Simulation summary

Q: What does r2SCAN+rVV10 give for one S atom on free-standing monolayer 1H-WS2 with one S vacancy in the upper face (remark: r2SCAN+rVV10 missed the one such barrier measured; bonds of the sheet break open; the guest pulls one of the sheet's atoms from its place; changing places with one of the sheet's atoms may be far easier)?
A: The energy relative to the free atom (at the transition state for passing through) is 1.21 eV and the energy relative to an adatom on the pristine sheet (at the transition state for passing through) is 3.05 eV.